LAK with a full core hole on r²SCAN geometries gives an O atom (neighbours Zn at 1.86 Å (which has 4 O), Ga at 2.03 Å (6 O), Zn at 2.11 Å (5 O), In at 2.24 Å (6 O)) in glassy InGaZnO4 (defect-free, quenched sample 7, 1 eV broadening, energy scale calibrated to ZnO's measured peak) (remark: not checked against measurements; a learned potential made the glass) an O K-edge σ_abs at peak 1 of 2 of 1.07 Mb and an oxygen K-edge photoabsorption cross section at peak 2 of 2 of 0.80 Mb.